DFT results

We ran r²SCAN-L on a neutral vacancy on the Ta sublattice in scandium tantalum oxide ScTaO4 (P2/m, no. 10) (24-atom cell, from the pure elements) (remark: doubtful: it includes the strain energy of another functional's geometry) and found that its E_f is 13.7 eV.
We ran r2SCAN on GaInSSe (100) (Pmn21, no. 31) (5.8 Å film) and found that its conduction band minimum below the vacuum level is 4.1 eV.
We ran LDA on Se incorporated on the O sublattice (site 3 of 3) in calcium niobium oxide CaNb3O6 (Immm, no. 71) (1 in 24) and found that its near-Fermi-level density of states (DOS, window half-width ≈ 0.4 eV) is 0.348 states/eV per atom.
When Mn incorporated on the Cu sublattice in rhodium copper selenide RhCuSe4 (P2/m, no. 10) (1 in 4) is calculated with PBEsol, the substitution energy is -0.5 eV.
When P substituting for S (site 5 of 5) in Cd8S5Te3 (Cm) (1 in 10) is calculated with r2SCAN, the cell parameter a is 28.81 Å, the unit-cell edge length b is 4.276 Å, the cell length c is 7.499 Å, the average distance from the dopant site to its 4 nearest neighbors is 2.496 Å and the atomic volume change ΔΩ/Ω0 is -0.179 %.
When the (010) face of tungsten vanadium oxide WVO4 (Pbcn, no. 60) (11.0 Å film) is calculated with HSE06 (remark: not the ground state), the magnetization M is 0.5 Bohr magnetons per atom.
When Ta incorporated on the Nb sublattice in beta-W-type InNb3 (1 in 24) is calculated with r2SCAN (remark: doubtful: the cells may differ in a second way, such as a distortion that only some of them made, so their differences needn't come from the stated change), the near-Fermi-level density of states (DOS, window half-width ≈ 0.4 eV) is 1.177 states/eV per atom.
We ran PBEsol on Co incorporated on the Pt sublattice (next to 4 Cu and 8 Pt) in platinum copper antimonide Pt6CuSb (P4/mmm, no. 123) (1 in 24) and found that its substitution energy is 0.4 eV.
We ran PBEsol on ordered SrMg0.25Zn0.75 (I4/mmm, no. 139) and found that its near-Fermi-level density of states (DOS, window half-width ≈ 0.4 eV) is 0.747 states/eV per atom.
We ran r2SCAN on a neutral vacancy on the Al sublattice in sodium aluminum selenide NaAlSe2 (C2/m, no. 12) (32-atom cell, from the pure elements) and found that its E_f is 5.1 eV.
When intermetallic NiCu2AgAl (Pm, no. 6) is calculated with MACE-MPA-0 (machine-learned potential), the B0 is 117 GPa.
When the (010) face of titanium niobium boride Ti2NbB4 (Immm, no. 71) (8.1 Å film) is calculated with HSE12+SOC, the calculated electronic band gap is 0.0 eV.